Computed values

According to DFT (r2SCAN), wurtzite-derived BeSiN2 has a mean longitudinal polar phonon of 128 meV.
According to DFT (r2SCAN), Y2Se2S (Cmcm) has a mean longitudinal polar phonon of 30 meV.